DFT results

- cubic La₃Cu₃Bi₄ [I-43d]: r2SCAN+rVV10 root-mean-square displacement of La along one axis at 298 K 0.085 Å, root-mean-square displacement of Cu along one axis at 298 K 0.099 Å, root-mean-square displacement of Bi along one axis at 298 K 0.081 Å
- orthorhombic Ag₃TaSe₂S₂ [Cmm2]: r2SCAN+rVV10 root-mean-square displacement of Ag along one axis at 298 K 0.191 Å, root-mean-square displacement of Ta along one axis at 298 K 0.112 Å, root-mean-square displacement of Se along one axis at 298 K 0.152 Å, root-mean-square displacement of S along one axis at 298 K 0.148 Å
- Hf [P6/mmm]: DFT (r2SCAN) root-mean-square displacement of Hf along one axis at 298 K 0.072 Å
- tetragonal CuIn₄AlSe₈ [P-42m]: r2SCAN+rVV10 root-mean-square displacement of Cu along one axis at 298 K 0.159 Å, root-mean-square displacement of In along one axis at 298 K 0.116 Å, root-mean-square displacement of Al along one axis at 298 K 0.111 Å, root-mean-square displacement of Se along one axis at 298 K 0.117 Å
- monoclinic scandium(III) telluride [P2₁/m]: r2SCAN+rVV10 root-mean-square displacement of Sc along one axis at 298 K 0.102 Å, root-mean-square displacement of Te along one axis at 298 K 0.099 Å
- tetragonal barium disulfide [I4/mcm]: r2SCAN+rVV10 root-mean-square displacement of Ba along one axis at 298 K 0.106 Å, root-mean-square displacement of S along one axis at 298 K 0.117 Å
- Ir6Sn5B2 [P-62m]: DFT (r2SCAN) root-mean-square displacement of Ir along one axis at 298 K 0.064 Å, root-mean-square displacement of Sn along one axis at 298 K 0.070 Å, root-mean-square displacement of B along one axis at 298 K 0.073 Å
- cubic CaCu₃Fe₂Sb₂O₁₂ [Pn-3]: r2SCAN+U root-mean-square displacement of Ca along one axis at 298 K 0.090 Å, root-mean-square displacement of Cu along one axis at 298 K 0.067 Å, root-mean-square displacement of Fe along one axis at 298 K 0.061 Å, root-mean-square displacement of Sb along one axis at 298 K 0.050 Å, root-mean-square displacement of O along one axis at 298 K 0.074 Å
- monoclinic CoSnS [P2₁/c]: DFT (r2SCAN) root-mean-square displacement of Co along one axis at 298 K 0.061 Å, root-mean-square displacement of Sn along one axis at 298 K 0.070 Å, root-mean-square displacement of S along one axis at 298 K 0.066 Å
- monoclinic EuSnF₇ [P2₁]: DFT (r2SCAN) root-mean-square displacement of Eu along one axis at 298 K 0.077 Å, root-mean-square displacement of Sn along one axis at 298 K 0.077 Å, root-mean-square displacement of F along one axis at 298 K 0.140 Å
- orthorhombic InNbTeO₅(TeO₃) [Pca2₁]: DFT (r2SCAN) root-mean-square displacement of In along one axis at 298 K 0.086 Å, root-mean-square displacement of Nb along one axis at 298 K 0.068 Å, root-mean-square displacement of Te along one axis at 298 K 0.078 Å, root-mean-square displacement of O along one axis at 298 K 0.101 Å
- monazite-type lead selenate: DFT (r2SCAN) root-mean-square displacement of Pb along one axis at 298 K 0.116 Å, root-mean-square displacement of Se along one axis at 298 K 0.094 Å, root-mean-square displacement of O along one axis at 298 K 0.135 Å